Calculated properties

At the r2SCAN+rVV10 with HSE06 band edges level, hexagonal Si3N4(10-10) grown on MgO(100) shows a hole barrier from the film into the substrate of 1.80 eV and an electron barrier from the substrate into the film of 0.897 eV.
At the r2SCAN+rVV10 with HSE06 band edges level, Fm-3m LaP(100) on Pm-3m BaSnO3(100), fit 3 shows a hole barrier from the film into the substrate of 2.87 eV and an electron barrier from the substrate into the film of 0.362 eV.
At the r2SCAN+rVV10 with HSE06 band edges level, InSe(0001) [P-6m2] grown on CaCrO4(100) shows a hole barrier from the film into the substrate of 2.81 eV and an electron barrier from the substrate into the film of 0.352 eV.
According to r2SCAN+rVV10 with HSE06 band edges, C2221 BaNb2O6(010) on Pm-3m LaAlO3(110) has a hole barrier from the film into the substrate of -0.775 eV and an electron barrier from the substrate into the film of -1.30 eV.
At the r2SCAN+rVV10 with HSE06 band edges level, F-43m GaAs(110) on P63/mmc MoS2(0001) shows a hole barrier from the film into the substrate of 0.470 eV and an electron barrier from the substrate into the film of 0.330 eV.
At the r2SCAN+rVV10 with HSE06 band edges level, RbAu(110) grown on Mg2Sn(110) shows a hole barrier from the film into the substrate of -0.609 eV and an electron barrier from the substrate into the film of -0.470 eV.
At the r2SCAN+rVV10 with HSE06 band edges level, R-3m Ca2PI(10-14) on Pm-3m SrTiO3(100) shows a hole barrier from the film into the substrate of 2.54 eV and an electron barrier from the substrate into the film of 1.53 eV.
At the r2SCAN+rVV10 with HSE06 band edges level, CaTe(100) grown on WS2(0001) shows a hole barrier from the film into the substrate of 0.708 eV and an electron barrier from the substrate into the film of 1.23 eV.
At the r2SCAN+rVV10 with HSE06 band edges level, GaSe(0001) [P63/mmc] grown on CuAlS2(101) shows a hole barrier from the film into the substrate of 0.804 eV and an electron barrier from the substrate into the film of -0.538 eV.
At the r2SCAN+rVV10 with HSE06 band edges level, Ag2BaSnS4(100) grown on CaCN2(01-12) shows a hole barrier from the film into the substrate of 1.21 eV and an electron barrier from the substrate into the film of -2.33 eV.
At the r2SCAN+rVV10 with HSE06 band edges level, AgCl(100) grown on CdTe(110) shows a hole barrier from the film into the substrate of -0.858 eV and an electron barrier from the substrate into the film of 0.210 eV.
At the r2SCAN+rVV10 with HSE06 band edges level, Ba2ZrO4(001) grown on Ca2Ge(100) shows a hole barrier from the film into the substrate of -3.89 eV and an electron barrier from the substrate into the film of 0.0243 eV.